{"formula": "monoclinic Ag2HgSiTe3Se", "sg": "Cm", "xc": "HSE06 with spin-orbit coupling", "difference between the minimum direct gap and the fundamental gap (HSE06+SOC) [eV]": 0.00}
{"formula": "rhombohedral LiNO3(10-14) surface", "sg": "R-3c", "xc": "r2SCAN", "surface energy [J/m^2]": 0.2}
{"formula": "rhombohedral Sr3GeN3", "sg": "R-3", "xc": "r²SCAN+rVV10", "K_0 [GPa]": 74}
{"formula": "tetragonal Mn2Ni", "sg": "I4/mmm", "xc": "r2SCAN", "formation enthalpy [eV/atom]": -0.2}
{"formula": "LiCrTi2N4", "sg": "Imma", "xc": "r2SCAN", "max. atomic moment [Bohr magnetons]": 2.22, "magnetisation μ_0M [T]": 0.00, "magnitude of the spin polarization at the Fermi level [%]": 0.00, "ferromagnetic stabilization energy relative to the lowest competing magnetic order [meV per magnetic atom]": -169}
{"formula": "triclinic ordered ZnGe0.9375Si0.0625As0.5P1.5(112) surface", "sg": "P1", "xc": "r2SCAN", "surface energy [J/m^2]": 0.8}
{"formula": "InAl2As3", "sg": "Cc", "case": "Mg on In's site", "xc": "the study of a defect (r²SCAN+rVV10, against HSE06's band edges)", "defect formation energy at mid-gap under the most favorable growth conditions [eV]": 0.18, "ΔH_f of the defect at E_F = E_VBM + E_g/2 on its energetically preferred site, in its most favorable growth limit [eV]": 0.18}
{"formula": "monoclinic CaAlSiN3", "sg": "P21", "xc": "HSE06", "magnetic moment [μB per atom]": 0.0}
{"formula": "orthorhombic SiSe", "sg": "Pnma", "xc": "vdW-DF3-opt2", "formation enthalpy [eV/atom]": -0.1}
{"formula": "cubic Pd5Se8(100) surface", "sg": "F-43m", "case": "slab: large", "xc": "RPBE", "RPBE-calculated hydrogen adsorption energy ΔE_H* [eV]": 0.137, "energy of adsorption of CO (GGA-RPBE) [eV]": -0.29, "ΔE_H* − ΔE_CO* from RPBE [eV]": 0.43}
{"formula": "Zr3AlC2 MAX phase", "sg": "P63/mmc", "case": "(20-21) surface", "xc": "r2SCAN", "surface energy [J/m^2]": 2.0}
{"formula": "tetragonal Ba4Zr3O10", "sg": "I4/mmm", "xc": "r2SCAN", "ρ [g/cc]": 6.10, "energy above the lowest-energy combination of other phases [meV per atom]": 0, "E_coh [eV/atom]": 6.66}
{"formula": "rhombohedral CsPrSe2(10-14) surface", "sg": "R-3m", "xc": "r²SCAN+rVV10", "surface energy [J/m^2]": 0.4}
{"formula": "orthorhombic Sr2RhCu", "sg": "Amm2", "xc": "r2SCAN", "K_0 [GPa]": 36}
{"formula": "tetragonal Li2CdSnTe4", "sg": "I-4", "xc": "r²SCAN+rVV10", "formation enthalpy [eV/atom]": -0.6}
{"formula": "orthorhombic Nb14S5", "sg": "Pnma", "case": "interstitial H atom (H_i)", "xc": "r2SCAN", "E_b of one added H atom [eV]": 0.28, "ΔV_rel(H_i) [Å^3]": 1.6, "M_tot(host cell + one H atom) − M_tot(host cell) [Bohr magnetons]": 0.00}
{"formula": "tetragonal Fe3Pt4Ag", "sg": "P4/mmm", "xc": "r2SCAN", "max. atomic moment [Bohr magnetons]": 3.33, "magnetisation μ_0M [T]": 1.11, "magnitude of the spin polarization at the Fermi level [%]": 52, "ferromagnetic stabilization energy relative to the lowest competing magnetic order [meV per magnetic atom]": 5}
{"formula": "tetragonal HfFe4P2", "sg": "P42/mnm", "xc": "r2SCAN", "max. atomic moment [Bohr magnetons]": 2.42, "magnetisation μ_0M [T]": 1.21, "magnitude of the spin polarization at the Fermi level [%]": 44, "ferromagnetic stabilization energy relative to the lowest competing magnetic order [meV per magnetic atom]": 40}
{"formula": "CoMo3Sb4O4F36", "sg": "P1", "xc": "r²SCAN+rVV10", "volume per atom [Å³ per atom]": 14}
{"formula": "tetragonal CsRbS", "sg": "P4/nmm", "xc": "r²SCAN+rVV10", "magnetic moment [μB per atom]": 0.0}
{"formula": "tetragonal RbErTe4", "sg": "P4/nbm", "xc": "HSE06", "remark": "4f levels left out", "theoretical electronic band gap [eV]": 0.7}
{"formula": "monoclinic CaV2O6", "sg": "C2/m", "xc": "HSE06", "magnetic moment [μB per atom]": 0.0}
{"formula": "tetragonal Zr2PdSb3", "sg": "P-4m2", "xc": "LDA", "volume per atom [Å³ per atom]": 21}
{"formula": "orthorhombic Gd2MgIr2", "sg": "Immm", "xc": "r2SCAN", "volume per atom [Å³ per atom]": 21}